DFT results

1. wurtzite ZnO, vanadium replacing zinc, q = +3, n_def = 1 × 10²⁰ cm⁻³, no scattering by free carriers: PBEsol (partly with r2SCAN force constants) + T-matrix and Boltzmann transport (remark: the same calculation in r2SCAN missed its lab check on dopants that give free carriers; the defect's scattering is probably a little low; the longest shear waves are probably too slow) mean defect scattering rate of 0.5 THz phonons 0.084 ns⁻¹, mean defect scattering rate of 1 THz phonons 0.91 ns⁻¹
2. 3C-SiC, oxygen replacing carbon, defect charge +1, spin moment 1 μB, 1×10²⁰ defects per cm³, phonon-electron scattering not included: r2SCAN + T-matrix and Boltzmann transport (remark: this method missed its lab check on dopants that give free carriers; the defect's scattering is probably a little low; leaves out scattering by the defect's spin or reorientation) mean defect scattering rate of 2 THz phonons 0.81 ns⁻¹, mean defect scattering rate of 3 THz phonons 7.8 ns⁻¹, mean defect scattering rate of 4 THz phonons 140 ns⁻¹, mean defect scattering rate of 6 THz phonons 62 ns⁻¹, mean defect scattering rate of 8 THz phonons 28 ns⁻¹, mean defect scattering rate of 12 THz phonons 42 ns⁻¹
3. alpha-Al2O3 in R-3c, Be on Al's site, charge -1, Be relaxed off the site, no free-carrier scattering, 1e20 defects/cm³: HSE06 (partly with r2SCAN force constants) + T-matrix and Boltzmann transport (remark: the same calculation in r2SCAN missed its lab check on dopants that give free carriers; the defect's scattering is probably a little low) mean defect scattering rate of 2 THz phonons 0.25 ns⁻¹, mean defect scattering rate of 3 THz phonons 1.3 ns⁻¹, mean defect scattering rate of 4 THz phonons 4.5 ns⁻¹, mean defect scattering rate of 6 THz phonons 55 ns⁻¹, mean defect scattering rate of 8 THz phonons 64 ns⁻¹, mean defect scattering rate of 12 THz phonons 93 ns⁻¹
4. c-BN, aluminum in an interstitial position, q = +3, n_def = 1 × 10²⁰ cm⁻³, no scattering by free carriers: PBEsol (partly with r2SCAN force constants) + T-matrix and Boltzmann transport (remark: the same calculation in r2SCAN missed its lab check on dopants that give free carriers; the defect's scattering is probably a little low) mean defect scattering rate of 3 THz phonons 0.58 ns⁻¹, mean defect scattering rate of 4 THz phonons 2.0 ns⁻¹, mean defect scattering rate of 6 THz phonons 13 ns⁻¹, mean defect scattering rate of 8 THz phonons 79 ns⁻¹, mean defect scattering rate of 12 THz phonons 310 ns⁻¹, mean defect scattering rate of 16 THz phonons 300 ns⁻¹
5. wurtzite AlN in P63mc, C on Al's site, charge -1, C relaxed off the site, no free-carrier scattering, 1e20 defects/cm³: r2SCAN + T-matrix and Boltzmann transport (remark: this method missed its lab check on dopants that give free carriers; the defect's scattering is probably a little low) mean defect scattering rate of 2 THz phonons 0.38 ns⁻¹, mean defect scattering rate of 3 THz phonons 2.1 ns⁻¹, mean defect scattering rate of 4 THz phonons 7.7 ns⁻¹, mean defect scattering rate of 6 THz phonons 95 ns⁻¹, mean defect scattering rate of 8 THz phonons 130 ns⁻¹, mean defect scattering rate of 12 THz phonons 140 ns⁻¹
6. zinc-blende AlAs in F-43m, phosphorus replacing aluminum, q = +2, n_def = 1 × 10²⁰ cm⁻³, no scattering by free carriers: PBEsol (partly with r2SCAN force constants) + T-matrix and Boltzmann transport (remark: the same calculation in r2SCAN missed its lab check on dopants that give free carriers; the defect's scattering is probably a little low) mean defect scattering rate of 0.5 THz phonons 0.0040 ns⁻¹, mean defect scattering rate of 1 THz phonons 0.12 ns⁻¹, mean defect scattering rate of 1.5 THz phonons 1.0 ns⁻¹, mean defect scattering rate of 2 THz phonons 14 ns⁻¹, mean defect scattering rate of 3 THz phonons 56 ns⁻¹, mean defect scattering rate of 4 THz phonons 51 ns⁻¹
7. wurtzite GaN in P63mc, nickel in an interstitial position, 1 × 10^20 defects per cm^3, each with charge +2 and 2 unpaired electrons, no phonon scattering by free carriers: PBEsol (partly with r2SCAN force constants) + T-matrix and Boltzmann transport (remark: the same calculation in r2SCAN missed its lab check on dopants that give free carriers; the defect's scattering is probably a little low; leaves out scattering by the defect's spin or reorientation) mean defect scattering rate of 1 THz phonons 0.083 ns⁻¹, mean defect scattering rate of 1.5 THz phonons 0.52 ns⁻¹, mean defect scattering rate of 2 THz phonons 2.3 ns⁻¹, mean defect scattering rate of 3 THz phonons 58 ns⁻¹, mean defect scattering rate of 4 THz phonons 110 ns⁻¹, mean defect scattering rate of 6 THz phonons 90 ns⁻¹
8. diamond-cubic Ge, titanium substitutional, neutral defects at 1e20 cm⁻³: PBEsol (partly with r2SCAN force constants) + T-matrix and Boltzmann transport (remark: the same calculation in r2SCAN missed its lab check; from a small supercell, whose images affect the defect strongly; the host's gap nearly or wholly closes in this functional) mean defect scattering rate of 0.5 THz phonons 0.27 ns⁻¹, mean defect scattering rate of 1 THz phonons 6.8 ns⁻¹, mean defect scattering rate of 1.5 THz phonons 140 ns⁻¹, mean defect scattering rate of 2 THz phonons 120 ns⁻¹, mean defect scattering rate of 3 THz phonons 69 ns⁻¹, mean defect scattering rate of 4 THz phonons 6.4 ns⁻¹